one added water molecule, intact or split into two hydroxyls, in amorphous In-Ga oxide (In:Ga = 3:1) by HSE06 (remark: a learned potential made the glass; not checked against measurements, and a related check on crystals missed) -> standard deviation over sites beside voids of the energy as two hydroxyls less that as the whole molecule 0.40 eV